Formula  Space group  Theory  Result
Ti2CH2  P-3m1  r2SCAN meta-GGA  calculated band gap 0.00 eV
BaN₄P₂  No. 162  r2SCAN+U, at the ground state's structure  estimated depth of Eu²⁺'s 5d level below the conduction band 1.07 eV